α-cristobalite SiO₂(101) with a single-silanol density of 4.9 nm⁻², band of the Ta-O stretch of OH bonded to Ta (the lower in wavenumber of 2 such; one mode per cell) at the reacting site before the step Ta-O-H* + HfCl4 → Ta-O-HfCl3* + HCl (earlier: TaCl5 binds at O-H and loses Cl as HCl, then H2O replaces the grafted group's Cl with OH, releasing HCl (four times)), simulation cell of 1.6 nm²; rev-vdW-DF2 (remark: such values missed their lab check in r2SCAN+rVV10); band position (harmonic approximation) 581 cm^-1